Simulation summary

Zn3PbSe2Te2 (space group R3m, #160); HSE06; calculated energy gap 1.21 eV
AgCuZnSiSe4 (space group I-4); HSE06; calculated energy gap 1.45 eV
Nb5TaS6 (space group P-31m, #162); PBEsol; calculated energy gap 0.00 eV
Ga3Al2AsSb4 (space group Imm2), +1.5% uniaxial strain along [010], other dimensions held; AM05; calculated energy gap 0.17 eV
Al2RuMnMg2 (space group Cmmm, #65); PBEsol; calculated energy gap 0.00 eV
PbGeO4 (space group P21/c, #14); HISS+SOC; calculated energy gap 2.30 eV
TiSn4S4Se6 (space group P3m1, #156), (0001) in-plane biaxial strain of +2.25%; HSE06+D3(BJ); calculated energy gap 0.86 eV
BaSnF4 (space group P4/mmm); r²SCAN; calculated energy gap 3.01 eV